compound & symmetry & system & method & remark & result \\
\hline
Co & P6$_3$/mmc & brittle cleavage along a (0001) sheet of S solutes occupying Co lattice sites, sulfur sheet concentration 4.78/nm², equivalent to 1 in every 4 primitive planar cells, neutral supercell, split at an interlayer distance of 1.98 Å & RPBE on rescaled PBEsol geometries & not checked against measurements & change in work of separation per S solute atom vs. the undoped crystal, without surface relaxation -1.58 eV; σ$_{max}$ of the rigid traction–separation curve (estimated at the PBEsol peak position) 21.3 GPa; estimated change in peak cohesive stress (σ$_{max}$ − σ$_{max}$,pure)/σ$_{max}$,pure at the PBEsol peak-traction opening -26.2 % \\
SiC & P6$_3$mc & 4H polytype, [0001] uniaxial compression, all other stress components zero & DFT-PBEsol & the structure may change to another form before the highest stress & compressive true stress σ$_{true}$ at 20% compressive strain 84.9 GPa; compressive true stress σ$_{true}$ at 22% compressive strain 84.6 GPa \\
the transition state of the gas-phase reaction Hf(CH3)2Cp2 + Si(OH)(OSiH3)3 → Hf(OSi(OSiH3)3)(CH3)Cp2 + CH4 & - & singlet path; second reactant: a molecular model of a lone silanol; surface modeled: silica & ωB97X-D3(BJ) & - & d(H–C) of the forming bond 1.59 Å; Mayer bond order of the incipient H···C bond 0.27 \\
CHCHCHCCH adsorbed on the Cu(111) surface & - & - & rev-vdW-DF2 & - & q$_{Bader}$(ads) -1.09 e; ΔΦ upon adsorption (1 adsorbate per 0.9 nm²) -0.54 eV; ω$_{max}$ of the adsorbate (harmonic) 3023 cm^-1 \\
wurtzite GaN & P6$_3$mc & interstitial Mg atom (Mg$_{i}$) & DD-RSH-CAM & a further charge may be stable; a lower state may be missing; this method missed its lab check & maximum stable charge state, q$_{max}$ 2 e; minimum stable charge q$_{min}$ 0.00 e \\
one Mo atom inserted into an a-C:H network containing 36% hydrogen & - & lowest-energy site per supercell, averaged over supercells & r²SCAN+rVV10 on r²SCAN geometries & not checked against measurements; the glass is a bond-switching model; charge or spin leaves the guest in some cells; inside a band & E(+/2+) - E$_{VBM}$ -0.96 eV \\
Zr & P6$_3$/mmc & boron interstitial at the I$_2$ intrinsic stacking fault on the (0001) plane & DFT (r2SCAN) & not checked against measurements & ΔE$_{seg}$, most favourable site in the fault, negative values favouring segregation -0.282 eV \\
polar Pca2₁ HfO$_2$ containing Er on 18.8% of cation sites together with compensating O-site vacancies on 4.69% of O sites & - & zero external stress, one Hf$_{26}$Er$_6$O$_{61}$ SQS supercell, one domain, index 1 for the long axis and 3 for the polar axis, pointing along P relative to fluorite & DFT-PBEsol & not checked against measurements; the polar phase is strongly distorted; functionals disagree widely & d33 piezoelectric coefficient -1.0 pm/V; effective thin-film piezoelectric constant d33,f, clamped in plane, along c 0.71 pm/V \\
Er-doped, O-deficient tetragonal Hf$_{0.5}$Zr$_{0.5}$O$_2$ (P42/nmc) with Er on 18.8% of cation sites and compensating vacancies on 4.69% of O sites & - & fully relaxed Hf$_{13}$Zr$_{13}$Er$_6$O$_{61}$ supercell, one special quasi-random structure & DFT (LDA) & not checked against measurements; the tetragonal cell is distorted, and is tetragonal only on average; nearer to cubic than to tetragonal; 4f levels left out & theoretical VBM–CBM gap (counting any defect levels) 3.87 eV \\
CrF$_2$⁺ formation from gas-phase CrOF$_2$ (e⁻ + CrOF$_2$ → CrF$_2$⁺ + O + 2e⁻) & - & - & B2GP-PLYP-D3(BJ)//ωB97X-D3(BJ) & not checked against measurements; spin-contaminated & 0 K thermochemical threshold energy 14.44 eV \\
MoOBr$_2$ adspecies on the Si termination of tetragonal MoSi$_2$(112) & - & - & r²SCAN+rVV10//rev-vdW-DF2 & the same calculation in rev-vdW-DF2 missed its lab check; some starts fell apart, so it may be short-lived & adsorption energy E$_{ads}$ (negative = bound) -4.52 eV; ΔE$_{form}$ (ref. Mo(s), HBr(g), H$_2$O(g), H$_2$(g)) -3.73 eV \\
Cl-covered m-HfO$_2$($\bar{1}$11) (terminal: 2.3 nm⁻², bridging: 6.9 nm⁻²) & - & MoOCl4 adsorbed, 1.31 nm² surface unit cell & rev-vdW-DF2//r²SCAN+rVV10 & not checked against measurements; includes the strain of a crowded layer & energy of molecular adsorption, with negative values meaning bound -0.52 eV \\
clean NiAl(110) & - & Zr atom (bonded to 4 N, and to Ni of the surface) of intact adsorbed Zr(NMe2)4, areal coverage of 1.08 per square nanometer & PBEsol ΔSCF on r²SCAN+rVV10 geometries & not checked against measurements; less sure for a transition metal in a compound & core-level Zr 3d5/2 binding-energy shift (relative to Zr bonded to 4 N in gaseous Zr(NMe2)4, after adding the adsorbate-free surface's work function) -0.02 eV \\
gaseous VOCl3⁺ & - & doublet, cation of: trichlorooxovanadium & ωB97X-D3(BJ) & - & maximum Cl-V-O angle 112 ° \\
amorphous InGaZnO4 & - & O atom (bonded to 2 Ga and 1 Zn; to 2 Ga and 2 Zn without the defect; 3.64 Å from the defect) at interstitial H (charge +1; as a hydroxyl; nearest metals Ga at 2.4 Å, Zn at 2.4 Å, Zn at 2.5 Å, Zn at 2.8 Å and Ga at 2.9 Å) & LAK on r²SCAN geometries & such values missed their lab check; a learned potential made the glass & C_Q (e²qQ/h) of ¹⁷O 4.64 MHz \\
corundum (Al$_2$O$_3$) & - & C–N defect pair (C$_{O}$–N$_{O}$), charge +1, spin 1, about C1 symmetry, nucleus: Al with 5 O at 1.86 to 1.99 Å and 1 C at 2.02 Å, 2.02 Å from the atom with the most spin & r²SCAN on HSE06 geometries & the ground state is unsure; the sign means little, as η is near 1 & aluminum-27 nuclear quadrupole coupling eQV_zz/h -4.54 MHz \\
clean (0001) facet of Ru & - & tetrakis(dimethylamido)titanium adsorbed on a full inhibitor layer of acetylacetone (enol) (bound by Hacac → C5H7O2* + ½ H2; 2.5 per nm²), 1.57 nm² surface unit cell & transition-state theory on rev-vdW-DF2//r²SCAN+rVV10 & not checked against measurements; with estimated vibrations & Arrhenius activation energy for molecular desorption (250 °C) 0.67 eV; log10 of the rate coefficient for molecular desorption in s⁻¹ at 150 °C 10.8; log10 of the rate coefficient for molecular desorption in s⁻¹ at 250 °C 12.4 \\
C2/m β-Ga$_2$O$_3$ with 2.5% W substitution on the Ga sublattice (9.5×10²⁰ dopants/cm³) & - & uncharged dopants in a regular array, each next to 6 oxygen atoms, r2SCAN lattice as before doping, SOC ignored & LAK on r²SCAN geometries & not checked against measurements; dopant states pin the Fermi level, so the carrier count is an estimate & relative conduction band velocity at E$_F$ assuming one electron per dopant (doped over undoped, with the dopant-array band-folding correction) 0.99; spectral weight retained by the unfolded CB at the energy that one electron per dopant would fill it to 98 %; relative W weight in conduction-band states at the one-electron-per-dopant filling level 0.8 %; contribution of the replaced host atom to the conduction band before doping, at the Fermi level for one electron per dopant 1.3 % \\
clean (110) facet of W & - & reaction Mo(PhEt)2 → C16H19Mo* + H* (by C-H scission; Mo(PhEt)2 = bis(ethylbenzene)molybdenum) at a full inhibitor layer of aniline (bound by aniline → C6H6N* + ½ H2; 2.0 per nm²), less one molecule per cell,, 1.48 nm² surface unit cell & r²SCAN+rVV10 & not checked against measurements; a structure isn't fully relaxed & E$_{TS}$ relative to the separated reactants -3.15 eV; change in transition-state energy due to the inhibitor (inhibited − uninhibited, most favorable site on each) 0.75 eV; reaction energy to the adsorbed products, relative to the separated reactants -3.59 eV \\
loss of iodine to the surface, cyclo[CH(SiI$_3$)CHCHCHCH]* → cyclo[CH(SiI$_2$)CHCHCHCH]* + I*, on Ru/Si-terminated CsCl-type RuSi(110) & - & - & RPBE//rev-vdW-DF2 & - & activation barrier relative to the adsorbed reactant 0.83 eV; apparent activation barrier, referenced to the gas-phase reactant 0.87 eV \\
6-cation-layer rutile (P42/mnm) SnO$_2$(101) slab in vacuum & - & 3 HF adsorbed on each surface per 27 Å² cell & r²SCAN on r²SCAN+rVV10 geometries & not checked against measurements; some molecules are loosely bound and turn easily; sensitive to the arrangement of H & abs(E$_{vac}$(top face) − E$_{vac}$(bottom face)) 0.00 eV \\
the reaction C2H5* → CH3* + CH2* on Al/Sc-terminated Al3Sc(111) & - & - & optB88-vdW//rev-vdW-DF2 & not checked against measurements & energy of reaction with all species adsorbed separately -0.30 eV \\
amorphous Ta$_2$O$_5$ with 4.7 OH/nm² & - & reaction O-H* + MoOCl4 → O-MoCl4(OH)*, 1.27 nm² surface unit cell & r²SCAN+rVV10 & not checked against measurements; one patch of a glass that a learned potential made; the slab has a lower form & reaction energy to the adsorbed products, relative to the separated reactants -0.97 eV \\
gas-phase reaction Ru(acac)3 → Ru(CH3C(O)CHCO)(acac)2 + CH3 & - & acac: acetylacetonate & ωB97M(2)//PBE0-D3(BJ) & not checked against measurements & Δ$_r$H(298 K) 249.5 kJ mol⁻¹ \\